Calculated properties

| Formula | Symmetry | Functional | Result |
|---|---|---|---|
| orthorhombic RbAu2SbSe4 | I222 | r²SCAN+rVV10 | quadrupole coupling size (Au) 559 MHz; highest NQR line (Au) 282 MHz |
| K2PdCl4 | P4/mmm | r²SCAN+rVV10 and r²SCAN | electron polaron mass 3.5 m_e |